{"formula": "CdPb3SSeTe2", "sg": "Fmmm", "xc": "DFT-r2SCAN", "volume [Å³/atom]": 31.4}
{"formula": "Na2PdCl6", "sg": "R-3", "case": "sheet, 3 layers", "xc": "DFT (LDA)", "ionization potential [eV]": 7.86}
{"formula": "SrAu3Sn3", "sg": "Pmmn", "case": "(010) slab, thickness t = 11.2 Å", "xc": "DFT-HSE06", "computed band gap [eV]": 0.00}
{"formula": "Ba2ZnAsSb", "sg": "P21/m", "case": "neutral Ba vacancy (3-fold site), 30-atom cell, from the pure elements", "xc": "TM", "remark": "doubtful: it includes the strain energy of another functional's geometry", "formation energy [eV]": 4.76}